Computed values

bare GaN(10-10), Zr atom (bonded to 4 Cl, and to 2 N of the surface) of intact adsorbed ZrCl4, coverage 1.01 per nm² | r²SCAN ΔSCF on r²SCAN+rVV10 geometries (remark: not checked against measurements; less sure for a transition metal in a compound) | Zr 3d5/2 BE shift, initial-state part (reference: Zr bonded to 4 Cl in gas-phase ZrCl$_4$): -0.16 eV
clean Ge(100)-p(2×2) surface with asymmetric dimers, Zr atom (bonded to 4 Cl, and to Ge of the surface) of intact adsorbed ZrCl4, at a coverage of 0.78/nm² | r²SCAN ΔSCF on r²SCAN+rVV10 geometries (remark: not checked against measurements; less sure for a transition metal in a compound) | Zr 3d5/2 BE shift, initial-state part (reference: Zr bonded to 4 Cl in gas-phase ZrCl$_4$): -0.57 eV
hexagonal La$_2$O$_3$(0001) hydroxylated to 10.0 OH groups/nm², Zr atom (in C7H12NOZr; bonded to O, N and 5 C, and to 3 O of the surface) of the adsorbed product of the step O-Zr(C5H5)(NMe2)2* + H2O → O-Zr(C5H5)(NMe2)(OH)* + HNMe2 (earlier: ZrCp(NMe2)3 binds at O-H and loses NMe2 as HNMe2), at a coverage of 0.83/nm² | r²SCAN ΔSCF on r²SCAN+rVV10 geometries (remark: not checked against measurements; one of several forms of this termination; the surface is metastable, as it has a lower form; the product may have lower forms; less sure for a transition metal in a compound) | initial-state part of the Zr 3d5/2 shift (relative to Zr bonded to 3 N and 5 C in gaseous ZrCp(NMe2)3): -0.11 eV